Simulation summary

Mn3MoTaSi in P63mc, double counting: fixed, bands: r2scan, kelvin: 600 / r2SCAN+DMFT at 600 K with a fixed double counting / minimum of the magnetic-ion character at the VBM and at the CBM (DMFT, 0 if gapless or if the gap is set by a wide band): 0.00 %
Ti4YN5 in R-3m / DFT-r2SCAN / density: 5.64 g/cc / E_hull (compound itself excluded from the hull): 79 meV per atom / cohesion energy: 6.55 eV/atom / density of states at the Fermi level: 0.39 per eV per atom